Computed values

Crystal  Symmetry  Case  Method  Remark  top zone-centre optical mode [cm-1]
SnIn  P4/mmm  uniaxially strained by -2% along [100]  PBEsol  doubtful: the k-mesh, or the interpolation on it, may be too coarse; without LO-TO splitting  97
Ni$_3$Pd$_3$GeSi$_2$  P$\bar{6}$  -  SevenNet-0 (machine-learned potential)  without LO-TO splitting  325
Sc$_2$S$_3$  R$\bar{3}$c  -  PBEsol  without LO-TO splitting  344
RhV  Pmma  -  HSE03  without LO-TO splitting  266
AlWO$_4$  C2/m  under +3% shear between [100] and [010]  HSE06  without LO-TO splitting  909
Hg$_6$SSe$_2$Te$_3$  Pm  -  r2SCAN  without LO-TO splitting  230
A15 V3Ir  Pm-3n  -1.5% uniaxial strain along [001]  PBEsol  without LO-TO splitting  344
GaAuSe$_2$  C2  lattice fixed to that of AuInSe$_2$  PBEsol  without LO-TO splitting  213